SrGe2BrCl5 (Cm); LDA (remark: doubtful: it includes the strain energy of another functional's geometry); ΔH$_{mix}$ relative to SrGe$_2$Br$_6$ (C2/m) and SrGe$_2$Cl$_6$ (C2/m) -17.76 meV atom⁻¹
SrGe2Br5Cl (Cm); LDA (remark: doubtful: it includes the strain energy of another functional's geometry); ΔH$_{mix}$ relative to SrGe$_2$Br$_6$ (C2/m) and SrGe$_2$Cl$_6$ (C2/m) 5.419 meV atom⁻¹